Computed values

Crystal, Symmetry, System, Theory, Remark, Result
orthorhombic AsS, Cmc2_1, -, r2SCAN+rVV10, doubtful: it includes the strain energy of another functional's geometry, energy relative to the C2/c structure 288.8 meV/atom
C4H9NO4Se, Pc, "+1.6% biaxial strain in the (001) plane, other dimensions held", DD-r2SCANH, -, theoretical smallest direct gap 7.397 eV